DFT results

crystal; case; theory; remark; harmonic Gibbs free energy of adsorption at 10 Pa and 200 °C [eV]; harmonic Gibbs free energy of adsorption at 10 Pa and 300 °C [eV]; harmonic Gibbs free energy of adsorption at 10 Pa and 400 °C [eV]
Al(hfac)I2 adsorbed on Al/Cu-terminated η2-CuAl(001) (axes b < c < a); hfac: hexafluoroacetylacetonate; RPBE//rev-vdW-DF2; the same calculation in rev-vdW-DF2 missed its lab check on binding energies; 0.71; 1.03; 1.34